DFT results

We ran LAK on r2SCAN geometries on a metal with a share of the trapped electrons at an O vacancy holding one H (charge -1; with two electrons trapped on metals) in amorphous InGaZnO4 (remark: such values missed their lab check, which had only other elements; a learned potential made the glass; most sites may ionize in a larger cell; some sites aren't minima in HSE06; some sites include a lasting rearrangement of the glass; most sites are probably less stable than at charge +1) and found that its mean magnitude of the ¹¹⁵In quadrupolar coupling constant C_Q over 50 sites where that atom is In is 284 MHz, its minimum magnitude of the ¹¹⁵In quadrupolar coupling constant C_Q over 50 In sites is 82 MHz, its largest ¹¹⁵In NMR quadrupolar coupling magnitude C_Q among 50 sites where the atom in question is indium is 526 MHz, its standard deviation (1σ) of the magnitude of the ¹¹⁵In quadrupolar coupling constant C_Q over 50 In sites is 102 MHz, its mean abs(C_Q) of ¹¹⁵In bonded to 3 O (14 sites) is 359 MHz and its mean abs(C_Q) of ¹¹⁵In bonded to 4 O (22 sites) is 260 MHz.